DFT results

At the optB88-vdW//rev-vdW-DF2 level, a layer of adsorbed CHC on Mo/Si-terminated tetragonal MoSi₂(110) (A = 1.25 nm²) (remark: not checked against measurements; the surface itself rearranges) shows a mean formation energy per adsorbate (5.6 per nm², against CH4(g) and H2(g)) of 3.14 eV, a mean formation energy per adsorbate (6.4 per nm², against CH4(g) and H2(g)) of 3.35 eV and a mean formation energy per adsorbate (8.8 per nm², against CH4(g) and H2(g)) of 3.66 eV.

At the rev-vdW-DF2 level, Al–Cp bond cleavage in adsorbed Al(N(CH₃)₂)(Cp) that leaves both Al(N(CH₃)₂) and Cp bound to Al/Ir-terminated IrAl(110) shows a Al-C distance in the transition state (breaking bond) of 2.85 Å, a magnitude of the transition state's imaginary frequency (rigid slab) of 166 cm-1, a net Bader charge on the adsorbate in the transition state of 0.68 e and a zero-point correction to the forward barrier of -0.02 eV.